First-principles data

| crystal | symmetry | case | lab value | method | remark | computed band gap E_g [eV] |
|---|---|---|---|---|---|---|
| Zn3Hg2Cd3S8 | P3m1 | under uniaxial strain of -0.5% in the [0001] direction | - | GGA-PBEsol | - | 0.57 |
| VPt3 | Pmmn | on the lattice of NbPt3 | - | SCAN | - | 0.00 |
| Mg2VO3 | Immm | +1% uniaxial strain along [010] | - | HSE | - | 3.23 |
| Ba3SiS4O | R3m | at a pressure of 2 GPa | - | MVS | - | 3.52 |
| Mn2SrO8 | P-3m1 | - | - | HLE17 | - | 1.71 |
| Zr4Se3Te5 | Cm | - | - | r²SCAN+rVV10 | - | 0.00 |
| Cu4RbFr3 | Pmmm | -1% equibiaxial strain in (001) | - | r²SCAN+rVV10+SOC | - | 0.00 |
| SnY3Mg2 | P-3m1 | - | - | HSE | - | 0.00 |
| Nb3S2 | I4/mmm | - | - | rVV10 | - | 0.00 |
| C4H5NO3 | P212121 | at 4 GPa | - | GW (G₀W₀@r²SCAN) | - | 7.01 |
| CdPb4Te2Se3 | Cm | - | - | PBE0 | - | 1.62 |
| LaFCl2 | P6_3/mmc | +1.6% biaxial strain parallel to (0001), zero out-of-plane strain | - | HSE12s | - | 6.11 |
| RuIr3Rh4Mn4Si4 | P-43m | - | - | HISS | - | 0.00 |
| Al2Ca3P4 | C2/c | - | - | HSE | - | 1.94 |
| SiS3 | P2_1/m | at a pressure of 1.5 GPa | - | rev-vdW-DF2 | - | 0.00 |
| ordered WSe0.5Te1.5 | Pm | +2.25% biaxial strain parallel to (001), zero out-of-plane strain | - | HSE06+D3(BJ) | - | 0.00 |
| ordered W1.5Mo0.5Si | Fmm2 | - | - | WC | - | 0.00 |
| C11H20N2O3 | P1 | - | - | rVV10 | - | 4.62 |
| Pb4GeSe4Te | R3m | - | - | HSE | - | 0.66 |
| CrNi2S4 | I-42m | - | - | TM | - | 0.00 |
| Mo6AgSe8 | R-3 | - | band gap = 0 eV (Chevrel phase, a metal, no gap) | HSE | - | 0.00 |
| PbFeBa2O6 | Fm-3m | - | - | PBEsol+U | not the ground state | 0.00 |
| Al6N4PAs | P3m1 | using the Ga6N4PAs cell parameters | - | r²SCAN | - | 0.00 |
| xenon | Fmmm | - | Xe (solid, Fm-3m): band gap = 9.33 eV | DD-RSH-CAM | - | 10.43 |